Computed values

crystal & symmetry & case & theory & remark & result \\
\hline
Hf$_{2}$V$_{3}$Pt & R$\bar{3}$m, No. 166 & -1.5% [0001] uniaxial strain & HSE06 hybrid DFT & - & calculated VBM–CBM gap 0.00 eV \\
Co$_{3}$IrGeSi$_{3}$ & R3, No. 146 & - & r2SCAN meta-GGA & without LO-TO splitting & top zone-centre optical mode 406 1/cm \\
RbMgAuTe$_{2}$ & Cmme, No. 67 & - & r2SCAN meta-GGA & - & average high-frequency dielectric constant 5.149; n$_{∞}$ (orientational average) 2.269 \\
BaZnGa$_{2}$Mg & I$\bar{4}$m2, No. 119 & in the BaZnGa$_{2}$Al lattice & DFT-LDA & - & calculated VBM–CBM gap 0.00 eV \\
Ga3Al2P3As2 & Imm2 & - & DFT (PBEsol) & doubtful & CBM effective mass 0.25 m₀ \\
ordered Zr$_{0.25}$Ti$_{0.75}$Si & Cm, No. 8 & -1% [100] uniaxial strain & DFT (PBEsol) & - & volume per atom 15.2 Å^3/atom \\
Rb2NaRhI4Br2 & C2/m & - & DFT (PBEsol) & - & average high-frequency dielectric constant 4.036; n$_{∞}$ (orientational average) 2.009 \\
niggliite (PtSn) & - & biaxially strained by +0.75% in the (0001) plane & DFT (PBEsol) & - & lowest Γ-point phonon frequency excluding acoustic modes (imaginary reported as negative) 72.16 1/cm \\
Ti$_{2}$Ta$_{2}$C$_{3}$ & C2/m, No. 12 & - & r2SCAN meta-GGA & without LO-TO splitting & top zone-centre optical mode 707 1/cm \\
Mg$_{2}$Cd$_{2}$Hg$_{2}$TeS$_{5}$ & C2, No. 5 & [010] axis strained by +3%, remaining dimensions unchanged & MACE-MPA-0 (machine-learned potential) & without LO-TO splitting & top zone-centre optical mode 298 1/cm \\
Bi$_{3}$AsSe$_{3}$Te$_{3}$ & R3m, No. 160 & in the Bi$_{3}$SbSe$_{3}$Te$_{3}$ lattice & r2SCAN+D3(BJ) & - & average nearest-neighbour interatomic distance 2.946 Å; average As-site bond length (6 nearest neighbors) 2.959 Å \\
BaSrPt2Ga2Sn4 & Amm2 & - & HSE06 hybrid DFT & - & B$_{0}$ 68 GPa \\
KLuS$_{2}$ (potassium lutetium sulfide) & R$\bar{3}$m, No. 166 & - & DFT (PBEsol) & - & lowest Γ-point phonon frequency excluding acoustic modes (imaginary reported as negative) 98.98 1/cm; direction-averaged lattice contribution to the thermal conductivity at 300 K 4.898 W m⁻¹ K⁻¹; 300 K lattice thermal conductivity (LTC) transverse to the c axis 5.971 W m⁻¹ K⁻¹; c-axis κ$_{lat}$ at 300 K 2.751 W m⁻¹ K⁻¹; isotopically pure lattice thermal conductivity κ$_{pure}$ at 300 K, averaged over x, y and z 4.924 W m⁻¹ K⁻¹ \\
La$_{3}$Y$_{3}$Bi$_{3}$Te$_{2}$Se & Cm, No. 8 & under 4 GPa pressure & HISS & - & volume per atom 29.9 Å^3/atom \\
LaLiOSe & P4/nmm, No. 129 & - & MS1 & - & enthalpy of formation -2.59 eV atom⁻¹ \\
K$_{2}$Ba$_{2}$AsP & P$\bar{4}$m2, No. 115 & - & r2SCAN meta-GGA & - & volume per atom 38.4 Å^3/atom \\
RuB2 & Pmmn & +0.75% shear strain between [001] and [100] & HSE06 hybrid DFT & - & density of states within about 0.2 eV of the Fermi energy 0.119 states/eV per atom; ΔE vs. the undeformed cell 0.186 meV/atom; shear stress 0.900 GPa \\
Ga2AlBAs4 & R3m & - & r2SCAN meta-GGA & - & volume per atom 20.5 Å^3/atom \\
Ti$_{2}$Ta$_{2}$Mo & P$\bar{1}$, No. 2 & - & DFT (PBEsol) & - & density of states within about 0.4 eV of the Fermi energy 1.251 states/eV per atom \\
BaSrCa$_{2}$Pt & P4/mmm, No. 123 & - & DFT (PBEsol) & - & volume per atom 38.7 Å^3/atom \\
ordered AlP$_{0.25}$As$_{0.75}$ & Pmm2, No. 25 & - & HSE06 hybrid DFT & - & calculated smallest direct gap 2.104 eV \\
LaMn$_{2}$AlGaC & P4mm, No. 99 & - & DFT (PBEsol) & - & volume per atom 14.6 Å^3/atom \\
In5GaS8 & I-4 & +2% uniaxial strain along [110] & HSE06 hybrid DFT & - & volume per atom 23.7 Å^3/atom \\
ZrScRh10 & C2/m & - & LAK & - & density of states within about 0.4 eV of the Fermi energy 1.039 states/eV per atom \\
TaNi$_{6}$Sn & P4/mmm, No. 123 & - & rev-vdW-DF2 & - & enthalpy of formation -0.30 eV atom⁻¹ \\
Mg$_{5}$Ni & P4/mmm, No. 123 & - & HSE06 hybrid DFT & - & enthalpy of formation -0.05 eV atom⁻¹ \\
HgZn3STe3 & R3m & on the lattice of HgCd3STe3 & HSE06 hybrid DFT & - & calculated VBM–CBM gap 0.32 eV \\
MnRuNiAl & F$\bar{4}$3m, No. 216 & +0.75% [001] uniaxial strain & r2SCAN meta-GGA & without LO-TO splitting & top zone-centre optical mode 324 1/cm \\
In$_{2}$Al$_{3}$P$_{2}$Sb$_{3}$ & R3m, No. 160 & - & r2SCAN meta-GGA & - & lowest Γ-point phonon frequency excluding acoustic modes (imaginary reported as negative) 31.31 1/cm \\
Cs$_{2}$MgCdAs$_{2}$ & P$\bar{4}$m2, No. 115 & - & DFT-LDA & - & calculated smallest direct gap 0.454 eV \\
CuMn2As2O8 & P-1 & on the lattice of CuZn2As2O8 & r2SCAN meta-GGA & without LO-TO splitting & top zone-centre optical mode 858 1/cm \\
Sc3InO & Pmmm & - & r2SCAN-L & - & density of states within about 0.2 eV of the Fermi energy 0.587 states/eV per atom \\